Calculations on Ti4ZrFe5 (P4/mmm) with MACE-MPA-0 (machine-learned potential) yield a heat of formation of -0.3 eV per atom. With DFT-HSE06, we obtain for LuBiO4 (I4_1/amd, No. 141) a heat of formation of -1.8 eV per atom. Calculations on Pb2CdSeO6 (Fm-3m) with DFT-r2SCAN (remark: doubtful: the cell is unstable against strain in DFT) yield a C11 of 235.3 GPa, a C12 of 96.56 GPa and a C44 of -67.10 GPa. Calculations on Ti2PtAl3 (P6_3/mmc, No. 194) with PET-OMat-S (machine-learned potential) yield a V/N of 16 Å3/atom. With DFT-r2SCAN, we obtain for Ru2NiAl3 (P4/mmm, No. 123) (-1.6% uniaxial deformation along [001]) an average Poisson strain of 0.489 %. Calculations on Hf2Nb3RuN6 (Amm2, No. 38) with DFT-HSE06 yield a V/N of 11 Å3/atom. Calculations on SrAgFeF6 (P-31c, No. 163) with PBE+U yield a magnetization M of 0.6 μB/atom. Calculations on LiAlSe2 (I-42d, No. 122) with DFT-PBEsol yield a V/N of 23 Å3/atom. Calculations on Mg2ScVO6 (R3) with DFT-PBEsol yield a shear modulus (VRH average) of 74.64 GPa, a VRH Young's modulus of 191.8 GPa, a C11 of 292.9 GPa, a C12 of 129.9 GPa and a C13 of 74.36 GPa. With HSE06+D3(BJ), we obtain for TiV3SSe7 (Pm) a calculated VBM–CBM gap of 0.0 eV. With DFT-PBEsol, we obtain for FeCoPt5 (R3m, No. 160) (+0.5% uniaxial deformation along [0001]) an average Poisson strain of -0.129 %. With DFT (LDA), we obtain for KBa2O6Br (Fm-3m, No. 225) a shear modulus (VRH average) of 49.64 GPa, a VRH Young's modulus of 127.3 GPa, a C11 of 209.1 GPa, a C12 of 41.68 GPa and a C44 of 34.50 GPa.